Simulation summary

tetragonal Au9ZnGa2 (P4/mmm) by DFT (LDA) -> heat of formation -0.08 eV atom⁻¹
orthorhombic B3AlP3As (Pmm2) by r2SCAN+rVV10 -> cell volume per atom 14.0 Å³/atom
monoclinic NbW2S3Te3 (Cm) by HSE06+D3(BJ) -> calculated band gap E_g 0.00 eV
tetragonal Zr2MnIr2CuAl2 (P-4m2), P-4m2 order with 100% unlike pairs by DFT-PBEsol -> cell volume per atom 15.0 Å³/atom